According to r2SCAN + spin-orbit coupling, C8H12CdN6S4 (#14) has a valence-band spin splitting of 0.00 meV, a VB spin-splitting coefficient α of 0.00 eV Å, a CB spin splitting of 0.00 meV and a conduction band spin splitting parameter α_c of 0.00 eV Å.

At the r2SCAN + spin-orbit coupling level, SrAg2S2 (#164) shows a valence-band spin splitting of 0.00 meV, a VB spin-splitting coefficient α of 0.00 eV Å, a CB spin splitting of 0.00 meV and a conduction band spin splitting parameter α_c of 0.00 eV Å.

According to r2SCAN + spin-orbit coupling, LaBiS3 (#14) has a valence-band spin splitting of 0.00 meV, a VB spin-splitting coefficient α of 0.00 eV Å, a CB spin splitting of 0.00 meV and a conduction band spin splitting parameter α_c of 0.00 eV Å.

According to r2SCAN + spin-orbit coupling, Rb2U2O7 (P21/c) has a valence-band spin splitting of 0.00 meV, a VB spin-splitting coefficient α of 0.00 eV Å, a CB spin splitting of 0.00 meV and a conduction band spin splitting parameter α_c of 0.00 eV Å.